monoclinic ordered GaAs$_{0.2}$Sb$_{0.8}$ (Cm) / HSE / computed minimum direct energy gap: 0.673 eV / directionally averaged hole effective mass (harmonic mean): 0.091 mₑ; vs experimental value: GaAs0.2Sb0.8 (alloy, F-43m): band gap 0.68 eV (polycrystal, 300 K, optical)
cubic Br$_{6}$Rb$_{2}$Zr (Fm$\bar{3}$m), in the Rb$_{2}$ZrCl$_{6}$ lattice / AM05 / computed minimum direct energy gap: 2.576 eV